formula	symmetry	functional	result
Al4Ga2O9	#165	HSE	electronic part of the relative permittivity (εel) 3.30; n 1.82; refractive index anisotropy (Δn) 0.014; optical reflectivity at photon energies below Eg 0.084; electronic polarizability 13.8 Å³ per formula unit
PdCs2H4	#136	r2SCAN+rVV10	E above hull 0.0 meV/atom; E_coh 2.54 eV atom⁻¹; D_calc 3.79 g/cc
HfMn2Ba3O9	#194	r2SCAN+U	square root of the c-axis mean-square displacement (MSD) of O at 298 K 0.077 Å; root mean square atomic displacement (O, ⊥ c, 298 K) 0.078 Å
rutile platinic oxide	-	HSE06 + spin-orbit coupling	intrinsic σ/τ at 600 K 0.0033 ×10¹⁸ per Ω m s; intrinsic σ/τ at 900 K 0.068 ×10¹⁸ per Ω m s